crystal & space group & case & theory & mean atomic volume [Å³/atom] \\
\hline
NaAgYInI6 & R3 & -1% biaxial strain in the (0001) plane & DFT-HSE06 & 40.3 \\